Computed values

1. BaTa₂Se₃S₃ (Cm): DFT (PBEsol) (remark: doubtful: the cell and its end members may not have kept one structure) mixing enthalpy with respect to C2/m BaTa₂S₆ and C2/m BaTa₂Se₆ -13.57 meV per atom
2. BaTa₂Se₂S₄ (Cm): vdW-DF3-opt1 (remark: doubtful: it includes the strain energy of another functional's geometry) mixing enthalpy with respect to C2/m BaTa₂S₆ and C2/m BaTa₂Se₆ -11.81 meV per atom